r²SCAN gives Mg2MnAu9 (P4/mmm) a magnitude of the spin contribution to the manganese magnetic moment in the presence of SOC of 4.39 μB.

r²SCAN gives LaRh3B (Pm-3m) a mean Rh spin magnetic moment including the spin polarization it induces of 0.18 μB.

r²SCAN gives Ba2InRhO6 (#225) a closest Rh–O contact distance of 1.97 Å, a closest In–O contact distance of 2.14 Å and a closest Ba–O contact distance of 2.90 Å.

r²SCAN predicts that La2HfFe9 (#166) has a Fermi-level DOS including spin-orbit effects of 0.76 per eV per atom and a cohesive energy E_c including the spin-orbit interaction of 4.47 eV atom⁻¹.

r²SCAN gives AgZn14Ga (Amm2) a R(450 nm) of 84 %, a R(550 nm) of 82 %, a R(633 nm) of 79 % and a R(650 nm) of 78 %.

r2SCAN+U+rVV10 predicts that Cs3Mn2InBr9 (#164) has an atomic volume of 32.5 A^3/atom.

r²SCAN predicts that BaMg4In (Cmcm) has a width of the hyperbolic frequency range of 0.00 eV and an average interband contribution to Im(ε) in the 800–2500 nm range of 34.

r2SCAN+U shifted to the HSE06 gap gives CeZrF7 (#4) a refractive index extrapolated to infinite wavelength of 1.46, a high-frequency dielectric constant of 2.12, a RI at 589 nm of 1.46, a birefringence in the long-wavelength limit of 0.012, a birefringence (λ = 589 nm) of 0.013 and a ν_d of 83.

r2SCAN+rVV10 predicts that RbAgPu2Br8 (#10) has a closest Ag–Br contact distance of 2.79 Å, a closest Pu–Br contact distance of 2.81 Å and a closest Rb–Br contact distance of 3.24 Å.

r2SCAN+rVV10 predicts that HfSnS4 (#12) has an enthalpy of formation of -1.10 eV atom⁻¹.

r2SCAN+U predicts that TlNi3O6 (#12) has an atomic volume of 11.8 A^3/atom.

r2SCAN + SOC gives Ba2ZnZrTe5 (#36) a spin-orbit-induced spin splitting in the valence band of 0.00 meV, a linear spin-splitting coefficient for holes of 0.21 eV Å, a conduction-band spin splitting of 0.00 meV and a conduction band spin splitting parameter α_c of 0.20 eV Å.